DFT results

With r²SCAN, we obtain for an excess Na atom in BPSG with B:P:Si = 3:2:14 (charge state +1, ground-state site in each structural model, averaged over models) (remark: this method missed its lab check; the glass is a bond-switching model) a distance from Na to its nearest atom of 2.23 Å.

With GGA-PBEsol, we obtain for polar orthorhombic (Pca21) Hf0.5Zr0.5O2 with Dy on 6.25% of the cation sites and compensating vacancies on 1.56% of the O sites (stress-free, one quasi-random Hf15Zr15Dy2O63 cell, single domain, axis 1 the long one and 3 along the polarization as counted from fluorite) (remark: not checked against measurements) an elastic constant C44 of 81 GPa, an elastic constant C55 of 77 GPa and an elastic constant C66 of 112 GPa.

With optB88-vdW//rev-vdW-DF2, we obtain for atomic H adsorbed on Mo(110) precovered with 14.3 Si per nm² (1.75 nm² cell) (remark: the same calculation in rev-vdW-DF2 missed its lab check on clean surfaces; the surface itself rearranges) a formation energy (against H2(g)) of -0.45 eV.

Calculations on N on O's site in amorphous In-Zn oxide (In:Zn = 1:1) (at an O site originally bonded to Zn at 1.97 Å, Zn at 1.98 Å, Zn at 2.02 Å, In at 2.21 Å) with HSE06 (relaxed in HSE06) (remark: a learned potential made the glass; not checked against measurements, and a related check on crystals missed; the RPA puts such levels lower in energy; one site in one model) yield a transition level below conduction band (+1/-1) of 0.59 eV.